- TiCl4 adsorbate on a bare m-ZrO2(-111) slab, molecularly adsorbed at 0.75 per nm²: r2SCAN+rVV10 shortest adsorbate–surface Cl–Zr distance 2.77 angstrom, shortest adsorbate–surface Ti–O distance 1.74 angstrom, largest change in Ti–Cl bond distance upon adsorption 0.370 angstrom